DFT results

- MoIn₁₈N₂₀ (Pmn2₁), (120) surface plane: r²SCAN surface energy 1.37 J/m2
- Ge₂SeS (P2₁/m): diffusion Monte Carlo on cohesion (with LDA's fixed nodes) cohesive energy by diffusion Monte Carlo 3.46 eV per atom
- Hg₄Ti₅ (P4/nmm): r²SCAN density 10.27 g/cm³, energy above competing phases 69 meV/atom, cohesive energy 2.87 eV/atom, states at Fermi level 0.80 per eV per atom
- ZnGaPO₄F₂ (Pna2₁): HSE06 calculated least direct gap 6.00 eV, calculated band gap with spin-orbit coupling 5.99 eV, density 4.69 g/cm³, energy above competing phases 61 meV/atom